DFT results

dried amorphous SiO2, with strained, exposed Si and 1.4 free OH per nm², Si atom (bonded to O and 3 C) of intact adsorbed SiMe3(OMe), coverage 0.69 per nm² by r2SCAN ΔSCF on r2SCAN+rVV10 geometries (remark: not checked against measurements; one small patch, and a learned potential made the glass; the surface is metastable, as it has a lower form) → core-level Si 2p3/2 binding-energy shift (relative to Si bonded to O and 3 C in gaseous SiMe3(OMe)) 1.52 eV, initial-state part of the Si 2p3/2 shift (relative to Si bonded to O and 3 C in gaseous SiMe3(OMe)) 2.23 eV, final-state (screening) part of the Si 2p3/2 shift (relative to Si bonded to O and 3 C in gaseous SiMe3(OMe)) -0.71 eV